[harmonic transition-state theory on rev-vdW-DF2] reaction Ni(tmeda)(CH3)Cl* + H* → Ni(tmeda)Cl* + CH4* on Al/Ni-terminated NiAl(110), tmeda: tetramethylethylenediamine (remark: this method missed its lab check on barriers): log10 of the reverse rate coefficient in s⁻¹ per surface site at 300 °C, for unit coverages of the reacting species = 0.7
[harmonic transition-state theory on optB88-vdW//rev-vdW-DF2] the reaction MoH2Cp2* + O* → MoH2(cyclo[CCHCHCHCH])(Cp)* + OH* on Mo(110) (remark: the same calculation in rev-vdW-DF2 missed its lab check on barriers): log10 of the reverse rate coefficient in s⁻¹ per surface site at 300 °C, for unit coverages of the reacting species = 1.6
[harmonic transition-state theory on RPBE//rev-vdW-DF2] elementary step SiBr3CH3* + * → SiBr3* + CH3* on tetragonal MoSi2(112) with Si termination: log10 of the reverse rate coefficient in s⁻¹ per surface site at 300 °C, for unit coverages of the reacting species = -10.6, common logarithm of the reaction probability per molecule striking the surface from the gas at 300 °C = -20.3
[harmonic transition-state theory on r2SCAN+rVV10//rev-vdW-DF2] the reaction AlH3Br* + TiBr3* → TiHBr3* + AlH2Br* on Al-terminated Al3Ti(110) (remark: the same calculation in rev-vdW-DF2 missed its lab check on barriers; no saddle was found on the path): log10 of the reverse rate coefficient in s⁻¹ per surface site at 300 °C, for unit coverages of the reacting species = 7.5
[harmonic transition-state theory on RPBE//rev-vdW-DF2] surface decomposition of SiCl4* to SiCl3* + Cl* on the Si termination of CoSi2(111): log10 of the reverse rate coefficient in s⁻¹ per surface site at 300 °C, for unit coverages of the reacting species = -2.4, common logarithm of the reaction probability per molecule striking the surface from the gas at 300 °C = -17.9
[harmonic transition-state theory on RPBE//rev-vdW-DF2] SiHBr3_ads → SiBr3_ads + H_ads on silicon-terminated tetragonal WSi2(112): log10 of the reverse rate coefficient in s⁻¹ per surface site at 300 °C, for unit coverages of the reacting species = -3.5, common logarithm of the reaction probability per molecule striking the surface from the gas at 300 °C = -11.2
[harmonic transition-state theory on r2SCAN+rVV10//rev-vdW-DF2] surface reaction Mo(NH2)I(ads) → Mo(HI)(NH)(ads) on Mo/N-terminated β-Mo2N(001) (remark: the same calculation in rev-vdW-DF2 missed its lab check on barriers; a lower path, on which other bonds change too, may exist; the barrier may be too low, as DFT didn't follow the whole path): log10 k_r (s⁻¹) for the reverse reaction at 300 °C = 5.0
[harmonic transition-state theory on rev-vdW-DF2] H–H bond cleavage (H2* → 2 H*) on Rh(111) at a Cp precoverage of 1.3 per nm², simulation cell of 1.57 nm² in the surface plane (remark: this method missed its lab check on clean surfaces' barriers): log10 of the reverse rate coefficient in s⁻¹ per surface site at 300 °C, for unit coverages of the reacting species = 8.0, log₁₀ of the reaction probability per gas-surface collision at 300 °C, without blocking by the layer = 0.0